First-principles data

amorphous Ge30S40Se30
functional: r2SCAN+rVV10
remark: a learned potential made the glass
density (d): 3.307 g/cc
elastic modulus: 15.6 GPa
mean number of nearest neighbours: 2.60
average bond length d_avg: 2.288 angstrom
per-atom formation energy: -0.233 eV/atom

amorphous silicon aluminum zirconium oxide (Si₀.₅₈Al₀.₃Zr₀.₁₂O₁.₈₅)
functional: r2SCAN+rVV10
remark: a learned potential made the glass
density (d): 2.669 g/cc
elastic modulus: 73.9 GPa
mean cation coordination number: 4.25
average bond length d_avg: 1.739 angstrom
per-atom formation energy: -3.07 eV/atom

amorphous HfSiON (30 at.% Hf, 8.5 at.% Si, 30.8 at.% O and 30.8 at.% N)
functional: r2SCAN meta-GGA
remark: a learned potential made the glass
dielectric constant κ (static): 19.6

amorphous H40N30Si30 at 2.188 g/cm³
functional: r2SCAN+rVV10
remark: a learned potential made the glass
elastic modulus: 88.8 GPa
mean number of nearest neighbours: 3.59
average bond length d_avg: 1.755 angstrom
per-atom formation energy: -0.584 eV/atom
pressure: 2.7 GPa